DFT results

[hybrid DFT (HSE06)] trigonal cesium silver ruthenium chloride (CsAgRuCl₆) [P312] (remark: doubtful: the cells may be in different spin or electronic states, so their differences needn't come from the stated change): calculated band gap = 0.34 eV